An O atom (bonded to 1 In, 1 Ga and 2 Zn; 3.06 Å from the defect) at interstitial H (charge +1; as a hydroxyl; nearest metals Ga at 2.5 Å, Zn at 2.7 Å, Zn at 2.7 Å, In at 2.8 Å and Zn at 2.8 Å) in amorphous InGaZnO4 cooled from the melt at 3 K/ps was studied in DFT-r2SCAN (remark: not checked against measurements; a learned potential made the glass; without the cell's charged background, about 0.2 eV higher per unit of positive charge; with the core hole its sign may differ), where its initial-state O 1s binding-energy shift (relative to its element's mean in the defect-free film) equals 0.67 eV and its initial-state O 1s binding-energy shift (relative to the same atom without the defect) equals 0.28 eV. An O atom (bonded to 2 Ga and 1 Zn; to 1 In, 1 Ga and 1 Zn without the defect; 3.33 Å from the defect) at an O vacancy (charge +2; the missing O was bonded to 2 In, 1 Ga and 1 Zn; nearest metals Zn at 1.8 Å, Ga at 2.5 Å, In at 2.6 Å, In at 2.7 Å and Zn at 3.5 Å) in non-crystalline In–Ga–Zn oxide with [In]:[Ga]:[Zn] = 4:2:3 was studied in DFT-r2SCAN (remark: not checked against measurements; a learned potential made the glass; the structure isn't a minimum in HSE06; without the cell's charged background, about 0.2 eV higher per unit of positive charge; with the core hole its sign may differ), where its initial-state O 1s binding-energy shift (relative to its element's mean in the defect-free film) equals -0.26 eV and its initial-state O 1s binding-energy shift (relative to the same atom without the defect) equals 0.02 eV.